Computed values

crystal; case; functional; E(ε) − E(0) [meV per atom]; axial stress under uniaxial loading (tensile positive) [GPa]
cubic ZnS; +1.5% strain along the [111] axis, no transverse cell relaxation; PBE+D3; 2.120; 2.121